First-principles data

We ran transition-state theory on ωB97M-V//r2SCAN+rVV10 on the reaction C6H5FN* + H* → FC6H4NH2 at a full inhibitor layer of FC6H4NH2 (bound by FC6H4NH2 + OH* → C6H5NF* + H2O; 3.6 per nm²) on amorphous Al2O3 with 7.2×10¹⁴ OH/cm² (1.11 nm² cell) (remark: r2SCAN+rVV10 missed its lab check on layers' densities and losses; one patch of a glass that a learned potential made; the slab has a lower form) and found that its Arrhenius activation energy of the forward reaction (250 °C) is 0.77 eV, its log10 of the rate constant of the forward reaction in s⁻¹ (250 °C) is 5.4, its log10 of the reverse rate constant in s⁻¹ (250 °C) is 6.3, its Arrhenius activation energy of desorption of the gaseous product (250 °C) is 1.20 eV and its log10 of the rate constant of desorption of the gaseous product in s⁻¹ (250 °C) is 6.9. When the reaction C5H9O2* + H* → tBuCOOH at a full inhibitor layer of pivalic acid (bound by tBuCOOH + OH* → C5H9O2* + H2O; 3.3 per nm²) on amorphous HfO2 with 6.7×10¹⁴ OH/cm² (1.19 nm² cell) is calculated with transition-state theory on optB88-vdW//r2SCAN+rVV10 (remark: r2SCAN+rVV10 missed its lab check on layers' densities and losses; from a constrained structure, not a true saddle; one patch of a glass that a learned potential made; with estimated vibrations), the Arrhenius activation energy of the forward reaction (250 °C) is 0.83 eV and the log10 of the rate constant of the forward reaction in s⁻¹ (250 °C) is 5.5. When the reaction C3H9OSi* + H* → C3H10OSi at a full inhibitor layer of (dimethylamino)trimethylsilane (bound by SiMe3(NMe2) + H* → SiC3H9* + C2H7N; 2.8 per nm²) on amorphous SiO2 with 4.1 OH per nm² (1.45 nm² cell) is calculated with transition-state theory on ωB97M-V//r2SCAN+rVV10 (remark: r2SCAN+rVV10 missed its lab check on layers' densities and losses; a lower path may exist; an unconfirmed saddle; one patch of a glass that a learned potential made; the slab has a lower form; with estimated vibrations), the Arrhenius activation energy of the forward reaction (250 °C) is 1.56 eV, the log10 of the rate constant of the forward reaction in s⁻¹ (250 °C) is -1.6 and the log10 of the reverse rate constant in s⁻¹ (250 °C) is 10.8.